Calculated properties

Formula	Case	Functional	Remark	Standard Gibbs free energy change at 25 °C [kJ/mol]
aqueous conversion of [Ba(C6H5O7)(H2O)5]⁻ (distorted dodecahedral, singlet, ligand bound by 1 alcohol OH and 2 carboxyl O, protonated at coordinated alcohol O) to [Ba(C6H5O7)(H2O)7]⁻ (capped square antiprismatic, singlet, ligand bound by 2 carboxyl O, protonated at alcohol O)	balanced by liquid water; ligand, in any protonation state: citrate	r2SCAN-D4/SMD//B3LYP-D4 with no outer waters	not checked against measurements	22.5
aqueous conversion of [Co(SO4)2(H2O)4]²⁻ (octahedral, quartet, ligand bound by 2 sulfuryl O) to [Co(SO4)2(H2O)3]²⁻ (square pyramidal, quartet, ligand bound by 2 sulfuryl O)	balanced by liquid water; ligand, in any protonation state: sulfate	ωB97M-V/SMD//B3LYP-D4 with no outer waters	not checked against measurements	18.8
the aqueous conversion of [In(C10H12N2O8)(H2O)2]⁻ (dodecahedral, singlet, ligand bound by 2 amine N and 4 carboxyl O) to [In(C10H12N2O8)(H2O)]⁻ (pentagonal bipyramidal, singlet, ligand bound by 2 amine N and 4 carboxyl O)	balanced by liquid water; ligand, in any protonation state: ethylenediaminetetraacetate	PBE0-D3(BJ)/SMD//B3LYP-D4 with no outer waters	not checked against measurements	-24.2
aqueous conversion of [Hf(C2H2O3)(OH)2(H2O)3] (pentagonal bipyramidal, singlet, ligand bound by 1 alcohol O and 1 carboxyl O) to [Hf(C2H2O3)(OH)2(H2O)2] (octahedral, singlet, ligand bound by 1 alcohol O and 1 carboxyl O)	balanced by liquid water; ligand, in any protonation state: glycolate	ωB97M-V/SMD//B3LYP-D4 with no outer waters	not checked against measurements	-9.8